Calculated properties

Ta$_{4}$N$_{5}$ (I4/m)
functional: r²SCAN, from the optical spectrum
Drude plasma frequency: 5.39 eV